formula & symmetry & theory & ΔHf [eV per atom] & measured \\
\hline
cubic Al2 B1 Ni6 & No. 225 & DFT (r2SCAN) & -0.45 & - \\
orthorhombic Al5 As3 Se3 & No. 25 & DFT (r2SCAN) & -0.79 & - \\
tetragonal Mg1 Sn1 Te4 Tl2 & No. 121 & r2SCAN+rVV10 & -0.51 & - \\
VS & P63/mmc & DFT (r2SCAN) & -1.33 & formation enthalpy -188 kJ/mol (B8, 298 K) \\
orthorhombic Bi1 Te4 Y5 & No. 71 & r2SCAN+rVV10 & -1.47 & - \\
orthorhombic Co2 Ge3 O8 & No. 31 & r2SCAN+U & -1.72 & - \\
trigonal O6 Sn2 Zr1 & No. 162 & r2SCAN+rVV10 & -2.47 & - \\
Zr3PbO & Cmcm & DFT (r2SCAN) & -1.25 & - \\
tetragonal Fe2 Ga3 Mn1 & No. 123 & DFT (r2SCAN) & -0.08 & - \\
cubic Bi12 O20 W1 & No. 197 & DFT (r2SCAN) & -1.35 & - \\
rhombohedral Al6 Ir1 O12 & No. 148 & DFT (r2SCAN) & -2.62 & - \\
ilmenite-type NaBiO3 & - & r2SCAN+rVV10 & -1.32 & - \\
LiCaNi2Ge2 & P-3m1 & DFT (r2SCAN) & -0.53 & - \\
anhydrite (CaSO4) & Cmcm & r2SCAN+rVV10 & -2.45 & formation enthalpy -2.4748 eV/atom (anhydrous, 298 K) \\
orthorhombic O2 Pb1 & No. 62 & DFT (r2SCAN) & -0.90 & O2 Pb1 (plattnerite, P42/mnm): formation enthalpy -277.4 kJ/mol, or -0.9584 eV/atom (298.15 K) \\
triclinic Ca2 La2 Mg1 O12 Ti3 & No. 1 & DFT (r2SCAN) & -3.51 & - \\